[HSE06] WMoTe4 (Cm): computed smallest direct gap = 1.435 eV
[HSE06@PBE] zirconium disulphide (P21/c): computed smallest direct gap = 1.935 eV